Task: estimate the DFT (r2SCAN) result for Ca2MgRuO6 (C2/m).
Answer: magnetic moment at the Ru site 1.09 Bohr magnetons

Task: estimate the DFT (r2SCAN) result for Y2Ga3Sn3 (Pmmm).
Answer: Drude plasma frequency 5.73 eV, RMS Fermi velocity 8.78 ×10⁵ m/s, resistivity–mean free path product (ρλ) 14.3 ×10⁻¹⁶ Ω m², ħω_p,min 4.83 eV, max. plasma freq. 6.14 eV and figure of merit ρλ along the optimal transport axis 12.7 ×10⁻¹⁶ Ω m²

Task: estimate the r²SCAN+rVV10 result for Cs2PdWSe4 (Fddd).
Answer: volume per atom 32.2 Å^3/atom

Q: What does DFT (r2SCAN) give for HfNbN (P3m1)?
A: The unscreened Drude plasma energy is 2.80 eV, the lowest of the three principal unscreened plasma energies is 2.59 eV, the lowest plasmon energy is 18.37 eV, the threshold photon energy ħω_ib for interband absorption is 0.30 eV, the αs (opaque sample) is 45 % and the T_vis of a 10 nm film is 22 %.